Relaxed structures from a DFT study of InAs (F-43m); under a constant hydrostatic tension of 2 GPa, in tension along [100]

They can include metastable forms, forms that only their symmetry keeps from distorting, and reference structures, such as a clean host or a free molecule. Many lattices were held, and may come from another functional.

The crystal (InAs), relaxed in r2SCAN with its tensile strain held at 1% and its other strains free, under a hydrostatic tension of 2 GPa:
{"group": "I-4m2", "cell": {"a": 4.362, "c": 6.249}, "sites": [["As", "2d", 0, 0.5, 0.75], ["In", "2a", 0, 0, 0]]}

The crystal (InAs), relaxed in r2SCAN with its tensile strain held at 2.5% and its other strains free, under a hydrostatic tension of 2 GPa:
{"group": "I-4m2", "cell": {"a": 4.341, "c": 6.342}, "sites": [["As", "2d", 0, 0.5, 0.75], ["In", "2a", 0, 0, 0]]}

The crystal (InAs), relaxed in r2SCAN with its tensile strain held at 5% and its other strains free, under a hydrostatic tension of 2 GPa:
{"group": "I-4m2", "cell": {"a": 4.31, "c": 6.497}, "sites": [["As", "2d", 0, 0.5, 0.75], ["In", "2a", 0, 0, 0]]}

The crystal (InAs), relaxed in r2SCAN with its tensile strain held at 7.5% and its other strains free, under a hydrostatic tension of 2 GPa:
{"group": "I-4m2", "cell": {"a": 4.281, "c": 6.652}, "sites": [["As", "2d", 0, 0.5, 0.75], ["In", "2a", 0, 0, 0]]}

The crystal (InAs), relaxed in r2SCAN with its tensile strain held at 10% and its other strains free, under a hydrostatic tension of 2 GPa:
{"group": "I-4m2", "cell": {"a": 4.257, "c": 6.806}, "sites": [["As", "2d", 0, 0.5, 0.75], ["In", "2a", 0, 0, 0]]}

The crystal (InAs), relaxed in r2SCAN with its tensile strain held at 12.5% and its other strains free, under a hydrostatic tension of 2 GPa:
{"group": "I-4m2", "cell": {"a": 4.234, "c": 6.961}, "sites": [["As", "2d", 0, 0.5, 0.75], ["In", "2a", 0, 0, 0]]}

The crystal (InAs), relaxed in r2SCAN with its tensile strain held at 15% and its other strains free, under a hydrostatic tension of 2 GPa:
{"group": "I-4m2", "cell": {"a": 4.216, "c": 7.116}, "sites": [["As", "2d", 0, 0.5, 0.75], ["In", "2a", 0, 0, 0]]}

The crystal (InAs), relaxed in r2SCAN with its tensile strain held at 17.5% and its other strains free, under a hydrostatic tension of 2 GPa:
{"group": "I-4m2", "cell": {"a": 4.198, "c": 7.27}, "sites": [["As", "2d", 0, 0.5, 0.75], ["In", "2a", 0, 0, 0]]}

The crystal (InAs), relaxed in r2SCAN with its tensile strain held at 20% and its other strains free, under a hydrostatic tension of 2 GPa:
{"group": "I-4m2", "cell": {"a": 4.185, "c": 7.425}, "sites": [["As", "2d", 0, 0.5, 0.75], ["In", "2a", 0, 0, 0]]}

The crystal (InAs), relaxed in r2SCAN with its tensile strain held at 22.5% and its other strains free, under a hydrostatic tension of 2 GPa:
{"group": "I-4m2", "cell": {"a": 4.171, "c": 7.58}, "sites": [["As", "2d", 0, 0.5, 0.75], ["In", "2a", 0, 0, 0]]}

The crystal (InAs), relaxed in r2SCAN with its tensile strain held at 25% and its other strains free, under a hydrostatic tension of 2 GPa:
{"group": "I-4m2", "cell": {"a": 4.158, "c": 7.734}, "sites": [["As", "2d", 0, 0.5, 0.75], ["In", "2a", 0, 0, 0]]}

The crystal (InAs), relaxed in r2SCAN with its tensile strain held at 27.5% and its other strains free, under a hydrostatic tension of 2 GPa:
{"group": "I-4m2", "cell": {"a": 4.146, "c": 7.889}, "sites": [["As", "2d", 0, 0.5, 0.75], ["In", "2a", 0, 0, 0]]}

The crystal (InAs), relaxed in r2SCAN with its tensile strain held at 30% and its other strains free, under a hydrostatic tension of 2 GPa:
{"group": "I-4m2", "cell": {"a": 4.126, "c": 8.044}, "sites": [["As", "2d", 0, 0.5, 0.75], ["In", "2a", 0, 0, 0]]}

The crystal (InAs), relaxed in r2SCAN with its tensile strain held at 32.5% and its other strains free, under a hydrostatic tension of 2 GPa:
{"group": "I-4m2", "cell": {"a": 4.103, "c": 8.199}, "sites": [["As", "2d", 0, 0.5, 0.75], ["In", "2a", 0, 0, 0]]}

The crystal (InAs), relaxed in r2SCAN with its tensile strain held at 37.5% and its other strains free, under a hydrostatic tension of 2 GPa:
{"group": "I-4m2", "cell": {"a": 4.049, "c": 8.508}, "sites": [["As", "2d", 0, 0.5, 0.75], ["In", "2a", 0, 0, 0]]}

The crystal (InAs), relaxed in r2SCAN with its tensile strain held at 40% and its other strains free, under a hydrostatic tension of 2 GPa:
{"group": "I-4m2", "cell": {"a": 3.998, "c": 8.663}, "sites": [["As", "2d", 0, 0.5, 0.75], ["In", "2a", 0, 0, 0]]}

The crystal (InAs), relaxed in r2SCAN with its tensile strain held at 35% and its other strains free, under a hydrostatic tension of 2 GPa:
{"group": "I-4m2", "cell": {"a": 4.081, "c": 8.353}, "sites": [["As", "2d", 0, 0.5, 0.75], ["In", "2a", 0, 0, 0]]}

The crystal (InAs), relaxed in PBEsol with its tensile strain held at 1% and its other strains free, under a hydrostatic tension of 2 GPa:
{"group": "I-4m2", "cell": {"a": 4.347, "c": 6.229}, "sites": [["As", "2d", 0, 0.5, 0.75], ["In", "2a", 0, 0, 0]]}

The crystal (InAs), relaxed in PBEsol with its tensile strain held at 2.5% and its other strains free, under a hydrostatic tension of 2 GPa:
{"group": "I-4m2", "cell": {"a": 4.325, "c": 6.321}, "sites": [["As", "2d", 0, 0.5, 0.75], ["In", "2a", 0, 0, 0]]}

The crystal (InAs), relaxed in PBEsol with its tensile strain held at 5% and its other strains free, under a hydrostatic tension of 2 GPa:
{"group": "I-4m2", "cell": {"a": 4.294, "c": 6.475}, "sites": [["As", "2d", 0, 0.5, 0.75], ["In", "2a", 0, 0, 0]]}

The crystal (InAs), relaxed in PBEsol with its tensile strain held at 7.5% and its other strains free, under a hydrostatic tension of 2 GPa:
{"group": "I-4m2", "cell": {"a": 4.266, "c": 6.63}, "sites": [["As", "2d", 0, 0.5, 0.75], ["In", "2a", 0, 0, 0]]}

The crystal (InAs), relaxed in PBEsol with its tensile strain held at 10% and its other strains free, under a hydrostatic tension of 2 GPa:
{"group": "I-4m2", "cell": {"a": 4.239, "c": 6.784}, "sites": [["As", "2d", 0, 0.5, 0.75], ["In", "2a", 0, 0, 0]]}

The crystal (InAs), relaxed in PBEsol with its tensile strain held at 12.5% and its other strains free, under a hydrostatic tension of 2 GPa:
{"group": "I-4m2", "cell": {"a": 4.216, "c": 6.938}, "sites": [["As", "2d", 0, 0.5, 0.75], ["In", "2a", 0, 0, 0]]}

The crystal (InAs), relaxed in PBEsol with its tensile strain held at 15% and its other strains free, under a hydrostatic tension of 2 GPa:
{"group": "I-4m2", "cell": {"a": 4.195, "c": 7.092}, "sites": [["As", "2d", 0, 0.5, 0.75], ["In", "2a", 0, 0, 0]]}

The crystal (InAs), relaxed in PBEsol with its tensile strain held at 17.5% and its other strains free, under a hydrostatic tension of 2 GPa:
{"group": "I-4m2", "cell": {"a": 4.176, "c": 7.246}, "sites": [["As", "2d", 0, 0.5, 0.75], ["In", "2a", 0, 0, 0]]}

The crystal (InAs), relaxed in PBEsol with its tensile strain held at 20% and its other strains free, under a hydrostatic tension of 2 GPa:
{"group": "I-4m2", "cell": {"a": 4.156, "c": 7.4}, "sites": [["As", "2d", 0, 0.5, 0.75], ["In", "2a", 0, 0, 0]]}

The crystal (InAs), relaxed in PBEsol with its tensile strain held at 22.5% and its other strains free, under a hydrostatic tension of 2 GPa:
{"group": "I-4m2", "cell": {"a": 4.139, "c": 7.555}, "sites": [["As", "2d", 0, 0.5, 0.75], ["In", "2a", 0, 0, 0]]}

The crystal (InAs), relaxed in PBEsol with its tensile strain held at 25% and its other strains free, under a hydrostatic tension of 2 GPa:
{"group": "I-4m2", "cell": {"a": 4.116, "c": 7.709}, "sites": [["As", "2d", 0, 0.5, 0.75], ["In", "2a", 0, 0, 0]]}

The crystal (InAs), relaxed in PBEsol with its tensile strain held at 27.5% and its other strains free, under a hydrostatic tension of 2 GPa:
{"group": "I-4m2", "cell": {"a": 4.091, "c": 7.863}, "sites": [["As", "2d", 0, 0.5, 0.75], ["In", "2a", 0, 0, 0]]}

The crystal (InAs), relaxed in PBEsol with its tensile strain held at 30% and its other strains free, under a hydrostatic tension of 2 GPa:
{"group": "I-4m2", "cell": {"a": 4.068, "c": 8.017}, "sites": [["As", "2d", 0, 0.5, 0.75], ["In", "2a", 0, 0, 0]]}

The crystal (InAs), relaxed in PBEsol with its tensile strain held at 35% and its other strains free, under a hydrostatic tension of 2 GPa:
{"group": "I-4m2", "cell": {"a": 3.988, "c": 8.325}, "sites": [["As", "2d", 0, 0.5, 0.75], ["In", "2a", 0, 0, 0]]}

The crystal (InAs), relaxed in PBEsol with its tensile strain held at 32.5% and its other strains free, under a hydrostatic tension of 2 GPa:
{"group": "I-4m2", "cell": {"a": 4.033, "c": 8.171}, "sites": [["As", "2d", 0, 0.5, 0.75], ["In", "2a", 0, 0, 0]]}

The crystal (InAs), relaxed in RPBE with its tensile strain held at 1% and its other strains free, under a hydrostatic tension of 2 GPa:
{"group": "I-4m2", "cell": {"a": 4.489, "c": 6.428}, "sites": [["As", "2d", 0, 0.5, 0.75], ["In", "2a", 0, 0, 0]]}

The crystal (InAs), relaxed in RPBE with its tensile strain held at 2.5% and its other strains free, under a hydrostatic tension of 2 GPa:
{"group": "I-4m2", "cell": {"a": 4.47, "c": 6.524}, "sites": [["As", "2d", 0, 0.5, 0.75], ["In", "2a", 0, 0, 0]]}

The crystal (InAs), relaxed in RPBE with its tensile strain held at 5% and its other strains free, under a hydrostatic tension of 2 GPa:
{"group": "I-4m2", "cell": {"a": 4.442, "c": 6.683}, "sites": [["As", "2d", 0, 0.5, 0.75], ["In", "2a", 0, 0, 0]]}

The crystal (InAs), relaxed in RPBE with its tensile strain held at 7.5% and its other strains free, under a hydrostatic tension of 2 GPa:
{"group": "I-4m2", "cell": {"a": 4.419, "c": 6.842}, "sites": [["As", "2d", 0, 0.5, 0.75], ["In", "2a", 0, 0, 0]]}

The crystal (InAs), relaxed in RPBE with its tensile strain held at 10% and its other strains free, under a hydrostatic tension of 2 GPa:
{"group": "I-4m2", "cell": {"a": 4.399, "c": 7.001}, "sites": [["As", "2d", 0, 0.5, 0.75], ["In", "2a", 0, 0, 0]]}

The crystal (InAs), relaxed in RPBE with its tensile strain held at 12.5% and its other strains free, under a hydrostatic tension of 2 GPa:
{"group": "I-4m2", "cell": {"a": 4.38, "c": 7.16}, "sites": [["As", "2d", 0, 0.5, 0.75], ["In", "2a", 0, 0, 0]]}

The crystal (InAs), relaxed in RPBE with its tensile strain held at 15% and its other strains free, under a hydrostatic tension of 2 GPa:
{"group": "I-4m2", "cell": {"a": 4.366, "c": 7.319}, "sites": [["As", "2d", 0, 0.5, 0.75], ["In", "2a", 0, 0, 0]]}

The crystal (InAs), relaxed in RPBE with its tensile strain held at 17.5% and its other strains free, under a hydrostatic tension of 2 GPa:
{"group": "I-4m2", "cell": {"a": 4.355, "c": 7.478}, "sites": [["As", "2d", 0, 0.5, 0.75], ["In", "2a", 0, 0, 0]]}

The crystal (InAs), relaxed in RPBE with its tensile strain held at 20% and its other strains free, under a hydrostatic tension of 2 GPa:
{"group": "I-4m2", "cell": {"a": 4.344, "c": 7.638}, "sites": [["As", "2d", 0, 0.5, 0.75], ["In", "2a", 0, 0, 0]]}

The crystal (InAs), relaxed in RPBE with its tensile strain held at 22.5% and its other strains free, under a hydrostatic tension of 2 GPa:
{"group": "I-4m2", "cell": {"a": 4.336, "c": 7.797}, "sites": [["As", "2d", 0, 0.5, 0.75], ["In", "2a", 0, 0, 0]]}

The crystal (InAs), relaxed in RPBE with its tensile strain held at 25% and its other strains free, under a hydrostatic tension of 2 GPa:
{"group": "I-4m2", "cell": {"a": 4.327, "c": 7.956}, "sites": [["As", "2d", 0, 0.5, 0.75], ["In", "2a", 0, 0, 0]]}

The crystal (InAs), relaxed in RPBE with its tensile strain held at 27.5% and its other strains free, under a hydrostatic tension of 2 GPa:
{"group": "I-4m2", "cell": {"a": 4.319, "c": 8.115}, "sites": [["As", "2d", 0, 0.5, 0.75], ["In", "2a", 0, 0, 0]]}

The crystal (InAs), relaxed in RPBE with its tensile strain held at 30% and its other strains free, under a hydrostatic tension of 2 GPa:
{"group": "I-4m2", "cell": {"a": 4.303, "c": 8.274}, "sites": [["As", "2d", 0, 0.5, 0.75], ["In", "2a", 0, 0, 0]]}

The crystal (InAs), relaxed in RPBE with its tensile strain held at 32.5% and its other strains free, under a hydrostatic tension of 2 GPa:
{"group": "I-4m2", "cell": {"a": 4.287, "c": 8.433}, "sites": [["As", "2d", 0, 0.5, 0.75], ["In", "2a", 0, 0, 0]]}

The crystal (InAs), relaxed in RPBE with its tensile strain held at 37.5% and its other strains free, under a hydrostatic tension of 2 GPa:
{"group": "I-4m2", "cell": {"a": 4.254, "c": 8.751}, "sites": [["As", "2d", 0, 0.5, 0.75], ["In", "2a", 0, 0, 0]]}

The crystal (InAs), relaxed in RPBE with its tensile strain held at 40% and its other strains free, under a hydrostatic tension of 2 GPa:
{"group": "I-4m2", "cell": {"a": 4.221, "c": 8.91}, "sites": [["As", "2d", 0, 0.5, 0.75], ["In", "2a", 0, 0, 0]]}

The crystal (InAs), relaxed in RPBE with its tensile strain held at 42.5% and its other strains free, under a hydrostatic tension of 2 GPa:
{"group": "I-4m2", "cell": {"a": 4.147, "c": 9.07}, "sites": [["As", "2d", 0, 0.5, 0.75], ["In", "2a", 0, 0, 0]]}

The crystal (InAs), relaxed in RPBE with its tensile strain held at 35% and its other strains free, under a hydrostatic tension of 2 GPa:
{"group": "I-4m2", "cell": {"a": 4.271, "c": 8.592}, "sites": [["As", "2d", 0, 0.5, 0.75], ["In", "2a", 0, 0, 0]]}
